Calculated properties

As2SeS2 [P21/c, No. 14], start: r²SCAN / G0W0 from r2SCAN / minimum direct G0W0 band gap (r2SCAN starting point): 2.14 eV / smallest vertical gap minus band gap by single-shot GW on r2SCAN orbitals: 0.13 eV
Cd3BeS4 [P-43m, No. 215], start: r²SCAN / G0W0 from r2SCAN / minimum direct G0W0 band gap (r2SCAN starting point): 3.14 eV / smallest vertical gap minus band gap by single-shot GW on r2SCAN orbitals: 0.00 eV
ZrMoO5 [C2/c, No. 15], start: r²SCAN / G0W0 from r2SCAN / minimum direct G0W0 band gap (r2SCAN starting point): 4.65 eV / smallest vertical gap minus band gap by single-shot GW on r2SCAN orbitals: 0.08 eV
ordered ZnSe0.5S0.5 [P-4m2, No. 115], start: r²SCAN / G0W0 from r2SCAN / minimum direct G0W0 band gap (r2SCAN starting point): 3.14 eV / smallest vertical gap minus band gap by single-shot GW on r2SCAN orbitals: 0.00 eV